Formula & Symmetry & Functional & Volume [Å3/atom] \\
\hline
LuBiMoO$_6$ & Pca2$_1$ & PBEsol & 13 \\
LiI$_3$ & C2 & r2SCAN+D4 & 38 \\